Computed values

Calculations on O diffusion into the Si-terminated Mo3Si(110) surface (starting at the energetically preferred surface site and ending at the preferred site in the first 2.15 Å below the surface, 1.5 O atoms/nm²) with RPBE on rescaled rev-vdW-DF2 geometries (remark: not checked against measurements) yield an Ea (overall, without ZPE) of 3.09 eV.
Calculations on O vacancy decorated with 2 H atoms near the (001) interface of monoclinic HfO2 on amorphous SiO2 (0.5 Å from interface 2 in m-HfO2) with HISS (remark: one site in one model; a metastable level in HSE06; a nearby site is lower; a lower state of another sort isn't counted; the same calculation in HSE06 missed its lab check) yield a defect level (+2/+1) measured from the valence band edge of monoclinic HfO2 of 4.79 eV.
With ωB97M-V/SMD//B3LYP-D4 with no outer waters, we obtain for the ligand substitution reaction [Ru(H2O)6]³⁺ + C2H4N4 → [Ru(C2H4N4)(H2O)5]³⁺ + H2O in water (ligand, in any protonation state: 3-amino-1,2,4-triazole) (remark: this method missed its lab check; the method's mean absolute error on like measurements is 8.1 log units) a decadic logarithm of the complexation constant at 25 °C of 11.1 and a standard free energy of reaction (ΔG°_r, 25 °C) of -63.6 kJ/mol.
Calculations on trigonal Al3Ni2 (#164) (0.2 atomic percent excess aluminum) with r²SCAN + transition-state theory with r²SCAN vibrations (remark: this method missed its lab check on diffusion in compounds; leaves out a mechanism that could be faster; a lower path may exist) yield an Ea(Ni, ∥ c, 300 °C) for net transport, non-tracer of 3.14 eV, a log₁₀ of the c-axis Ni diffusivity for net mass transport (not the tracer diffusivity) in cm²/s at 100 °C of -44.5, a log₁₀ of the c-axis Ni diffusivity for net mass transport (not the tracer diffusivity) in cm²/s at 300 °C of -29.9, a log₁₀ of the c-axis Ni diffusivity for net mass transport (not the tracer diffusivity) in cm²/s at 400 °C of -25.8, a pre-exponential factor of the net-transport (non-tracer) diffusion coefficient of Ni along the c axis of 0.006 cm²/s and an activation volume for net-transport (non-tracer) diffusion of Ni along the c axis of 0.91 atomic volumes.
With DFT-r2SCAN, we obtain for the Σ11 (554)/(-1-18)[1-10] asymmetric tilt grain boundary in fcc Al a shortest Al–Al interatomic distance of 2.59 Å.
Calculations on Me-amd adsorbed on Ni/Si-terminated NiSi(111) (Me-amd: N,N'-dimethylacetamidinate) with RPBE//rev-vdW-DF2 (remark: the same calculation in rev-vdW-DF2 missed its lab check) yield a ΔE_form with CH4, NH3 and H2 gases as the energy reference of 4.42 eV.
With DFT-r2SCAN, we obtain for hexagonal GaN (#186) (wurtzite, uniaxial tension along [10-11], all other stress components relaxed) a length of the most stretched Ga–N bond at 12.5% tensile strain of 2.095 Å, a length of the most stretched Ga–N bond at 15% tensile strain of 2.145 Å, a length of the most stretched Ga–N bond at 17.5% tensile strain of 2.234 Å and a length of the most stretched Ga–N bond at 18.8% tensile strain of 2.308 Å.
Calculations on TiSi2 (Fddd) (C54 structure, axes b < a < c, in tension along [001], other stresses relaxed) with RPBE (remark: past the first instability in r2SCAN) yield a true stress at 25% elongation of 27.4 GPa.
With PBE0-D3(BJ)//ωB97X-D3(BJ), we obtain for gaseous CF3OCH3 (name: methyl trifluoromethyl ether) (remark: not checked against measurements) an EA (adiabatic, anion made up of loosely associated fragments) of 0.49 eV and a VDE of the anionic complex of weakly interacting fragments of 5.02 eV.
Calculations on In substituted at the Ta position in non-crystalline Ta50Si20N30 (mean of the per-site values) with RPBE on r²SCAN geometries (remark: not checked against measurements; a learned potential made the glass) yield a formation energy of the substitutional atom, bulk In and Ta references of 2.36 eV.
Calculations on the reaction Si-O + H2O → Si-OH + H-O of one molecule with one Si-O bond in amorphous La2Si2O7 (at one 1.61 Å bond picked for a low transition state, with the attacked Si bonded to 4 O, and the leaving O to 1 Si and 2 La at angles of 115° and 144° to the bond) with PBE0-D3(BJ) on r²SCAN+rVV10 geometries (remark: a learned potential made the glass) yield a calculated E_LUMO − E_HOMO at Γ for the starting cell without the molecule of 6.68 eV and a calculated Γ-point band gap of the supercell in the pre-reaction complex of 6.73 eV.
With HSE06 on r²SCAN geometries, we obtain for an O atom (bonded to 1 Ga and 3 Zn; 3.80 Å from the defect) at interstitial H (charge +1; as a hydroxyl; nearest metals Zn at 2.4 Å, Zn at 2.5 Å, Zn at 2.6 Å, Zn at 2.8 Å and Zn at 2.9 Å) in amorphous In-Ga-Zn oxide (In:Ga:Zn = 1:3:6) (remark: such values missed their lab check; a learned potential made the glass; includes a lasting rearrangement of the glass; the sign means little, as η is near 1) a NQCC C_Q for ¹⁷O of 1.91 MHz.
With PBE0-D3(BJ)/SMD//B3LYP-D4, we obtain for the aqueous reaction H2O + InCl2(PH2)(H2O) → PH3 + InCl2(OH)(H2O) (undissociated molecules at 1 mol/L in pure water, no explicit solvent) (remark: checked against only a few measurements) a free energy of reaction ΔGr (T = 25 °C) of 42.5 kJ/mol.
Calculations on an In atom (neighbours O at 2.10, 2.14, 2.18 and 2.27 Å; H at 1.90 Å; nearest metal In at 3.27 Å; 1.9 Å from the defect) at an O vacancy holding one H (charge +1; as H on metal; the missing O was bonded to 3 In; nearest metals In at 2.1 Å, In at 2.2 Å, In at 2.3 Å, In at 3.5 Å and In at 3.8 Å) in amorphous mixed oxide of indium, gallium and zinc in the atomic proportions 10:1:1 with r²SCAN ΔSCF (remark: not checked against measurements; a learned potential made the glass; without the cell's charged background, about 0.2 eV higher per unit of positive charge) yield an In 3d core-level shift (CLS) from the mean In binding energy in the pristine film of 0.45 eV.
Calculations on the initial uptake of (cyclopentadienyl)tris(dimethylamido)hafnium after the inhibitor (dimethylamino)trimethylsilane (100 Pa; a layer with a one-molecule gap in each cell wherever it stays) on bare Cu(111) versus amorphous HfO2 with 6.7 OH per nm² (precursor at 10 Pa) with transition-state theory on r²SCAN+rVV10 (no better than guessing on published processes) (remark: this method missed its lab check on sticking probabilities; first steps on ideal surfaces, not a film's selectivity; one patch of a glass that a learned potential made; this approach missed its lab check on selectivity; uptake on Cu(111) may be too high; uptake on HfO2 is rough) yield a log10[uptake rate on Cu(111) / uptake rate on HfO2] at 150 °C of 7.5 and a log10[uptake rate on Cu(111) / uptake rate on HfO2] at 250 °C of 8.1.
Calculations on a single gas-phase pair of neutral P and Nb atoms (lowest electronic state found, positive when Nb carries the partial positive charge) with scalar-relativistic r²SCAN yield an electric dipole moment μ(r = 0.5 Å) of 4.28 D, an electric dipole moment μ(r = 0.6 Å) of 4.75 D, an electric dipole moment μ(r = 0.7 Å) of 3.76 D, an electric dipole moment μ(r = 0.8 Å) of 2.48 D, an electric dipole moment μ(r = 0.9 Å) of 1.81 D and an electric dipole moment μ(r = 1 Å) of 1.19 D.
Calculations on the Σ7 (321)[-111] symmetric tilt grain boundary in bcc W (0 K tensile test normal to the GB at fixed cross section, bicrystal model with 60 sites, 5.5 Å smallest width and 13 Å GB spacing, plane waves up to 520 eV, elongation relative to the clean bicrystal, tension positive) with DFT-PBEsol yield a stress along the loading direction at 0% strain of -0.1 GPa, a stress along the loading direction at 3% strain of 12.0 GPa, a stress along the loading direction at 6% strain of 21.9 GPa, a stress along the loading direction at 9% strain of 29.3 GPa, a stress along the loading direction at 10.5% strain of 32.1 GPa and a stress along the loading direction at 11.25% strain of 33.1 GPa.
Calculations on gaseous HfCl(NH2) (name: amidochlorohafnium) with ωB97X-D3(BJ) yield a zero-point energy correction of 0.677 eV, a lowest harmonic vibrational frequency of 84 1/cm and a highest vibrational frequency in the harmonic approximation of 3655 1/cm.
With harmonic transition-state theory on rev-vdW-DF2, we obtain for the elementary step BHN(CH3)2* + * → BN(CH3)2* + H* on Mo(321) (remark: this method missed its lab check on barriers) a log10 of the forward rate constant in s⁻¹ at 200 °C of 11.9, a log10 of the forward rate constant in s⁻¹ at 300 °C of 12.1, a log10 of the forward rate constant in s⁻¹ at 400 °C of 12.3 and a log10 of the reverse reaction rate per site in s⁻¹ at unit coverages and 300 °C of 8.4.
With r²SCAN+rVV10, we obtain for Ce-for-Hf substitution at the (100)-plane 180° ferroelectric domain wall in o-phase (Pca2_1) Hf0.5Zr0.5O2 (with the tetragonal pattern reversed and the polar layers in register, cations ordered in planes that alternate along c, charge 0, defect at (0, 0, 0) of the non-polar parent's cell, one defect per 51 Å² of wall) (remark: not checked against measurements) an absolute value of the defect energy difference between the two domains of 0.000 eV.
Calculations on an O atom (bonded to 1 H at 1.02 Å, 1 Si at 1.67 Å and 1 In at 2.14 Å; bonded to the added H; 1.3 Å into the amorphous SiO2 from the interface) at an O vacancy with added 2 H (charge +4; 0.8 Å into the amorphous SiO2 from the interface) in a stack of amorphous SiO2 on amorphous InGaZnO4 with HSE06 ΔSCF (remark: atoms' shifts narrowly missed their lab check; one small model of the interface; includes a wider rearrangement of the stack; the passivant doesn't stay bonded at the defect) yield an EB(O 1s, with defect) − EB(O 1s, same atom without defect) of 4.45 eV.
Calculations on wurtzite Al0.75Sc0.25N doped with 8.33% La on the cation sites ((0001) film, 0% biaxial strain, one Al32Sc12La4N48 SQS, lowest-barrier unconstrained switching path found, 48 f.u.) with r²SCAN+rVV10 (remark: not checked against measurements) yield a polarization switching barrier of 62.7 meV per formula unit.
Calculations on an O atom (bonded to 1 Ga and 3 Zn; 2.83 Å from the defect) at interstitial H (charge -1; as H on metal; nearest metals Zn at 1.7 Å, Zn at 1.8 Å, Zn at 2.6 Å, Zn at 3.3 Å and Zn at 3.3 Å) in amorphous Ga-Zn oxide (Ga:Zn = 1:5) with DFT-r2SCAN (remark: not checked against measurements; a learned potential made the glass; usually not the lowest form at this charge; without the cell's charged background, about 0.2 eV higher per unit of positive charge; with the core hole its sign may differ) yield an initial-state O 1s core-level binding energy shift relative to the O average in the defect-free film of 0.21 eV and an initial-state O 1s core-level binding energy shift relative to the same atom in the defect-free structure of 0.02 eV.
Calculations on a surface Rh atom (bonded to 9 Rh, and to N of the adsorbate; 0.1 Å above the adsorbate-free surface's top heavy atom; one of 4 alike) beside the adsorbed product of the step N2H4 → NH2* + NH2* (N2H4 dissociates at its N-N bond) on pristine rhodium (111) substrate (θ = 1.01 nm⁻²) with PBEsol ΔSCF on r²SCAN+rVV10 geometries (remark: the product may have lower forms) yield a binding energy of the Rh 3d5/2 photoemission line (zero at the Fermi level, calibrated using one measured line) of 307.12 eV and a Rh 3d5/2 CLS relative to the substrate component of -0.09 eV.
With r²SCAN-D4//ωB97X-D3(BJ), we obtain for the reactant adduct in the vapor-phase protolysis step InF3 + N2H4 → In(NH2NH)F2 + HF (calculated as a singlet) (remark: not checked against measurements) an enthalpy relative to the separated reactants at 298 K of -147.8 kJ/mol.
With transition-state theory on ωB97M-V//r²SCAN+rVV10, we obtain for H2 adsorbed on a full inhibitor layer of aniline (bound by aniline + OH* → C6H6N* + H2O; 3.9 per nm²) on amorphous Ta2O5 with 4.7 OH/nm² (lateral cell area 1.27 nm², under 10 Pa of gas) (remark: r2SCAN+rVV10 missed its lab check on layers' densities and losses; one patch of a glass that a learned potential made; the slab has a lower form) a log10 of the equilibrium site occupancy (fraction of sites) by the intact molecule at 250 °C, neglecting reactions of -8.4.
With ωB97M-V/SMD//B3LYP-D4, we obtain for the aqueous cleavage of the Si-N bond of Si(NH2)3-N(SiH3)2 (a cluster model of silicon nitride) by HF (3 further explicit waters, etchant at 1 mol/L, associative path) (remark: this method missed its lab check) an IM3 adduct electronic energy (vs. free reactants) of -132.7 kJ/mol, an electronic energy of the fourth transition state relative to the separated reactants (2 H transfers) of -50.4 kJ/mol, an IM4 adduct electronic energy relative to the sum of the isolated reactant energies of -73.0 kJ/mol, an Eel(TS5, Si–N cleavage) − Eel(separated reactants) of -69.1 kJ/mol and an electronic energy change from the isolated reactants to the product complex of -141.8 kJ/mol.
With DFT-r2SCAN, we obtain for the (211) surface of BaF2 (Fm-3m) (fluorite-type structure, 16.4 Å slab, relaxed in the 1×1 cell, cut between atomic planes 1.26 Å apart, with Ba and F outermost on both sides, for the F atom 1.11 Å below the outermost atom) an outward displacement from the ideal bulk position of -0.09 Å, an in-plane displacement from the bulk position of 0.10 Å, a q_Bader of -0.86 e and a shortest fluorine-barium distance of 2.579 Å.
With r²SCAN+rVV10, we obtain for an unsupported w-AlN(0001) film (P6_3mc, 4 cation layers) (2×2 cell, with 1 × (N³⁻ added on the positive face and N³⁻ taken off on the negative face) per 33 Å² cell) (remark: not checked against measurements) an in-plane surface stress τ in the direction of the 6.20 Å cell vector (positive in tension) of -0.70 N/m, a transverse surface stress (90° to the 6.20 Å cell axis, tensile > 0) of -0.69 N/m and an abs. shear surface stress (along the 6.20 Å cell axis) of 0.01 N/m.
Calculations on Ru on Zr's site in monoclinic ZrO2 (P21/c) (net spin 0 μB at charge -2 and 1 μB at charge -3) with DFT-r2SCAN (remark: a lower electronic state was found; one charge is never the lowest (negative U); one charge would lose its carrier to a band; the host also self-traps holes; such energies were too low in their lab check) yield a vertical transition energy for radiative hole capture, initial charge state -3 of 2.01 eV.
Calculations on F_i in low-density a-InGaZnO4 (ρ = 5.53 g/cm³) (site where it relaxes to a fluoride ion in the -1 charge state, F coordinated to two In (2.20, 2.20 Å) and one Zn (2.30 Å), Fermi level at the CBM, referenced to ½F2) with HISS (remark: a learned potential made the glass; not checked against measurements; one site in one model) yield a formation energy at charge -1 of -3.97 eV.
With ωB97M-V//ωB97X-D3(BJ), we obtain for the gas-phase ion-pair formation e⁻ + MoCp(CO)(NO) → Mo(CO)(NO)⁺ + Cp⁻ + e⁻ (remark: not checked against measurements; the double hybrid and the other functionals disagree; spin-contaminated) an Eth (thermochemical, 0 K) of 9.68 eV.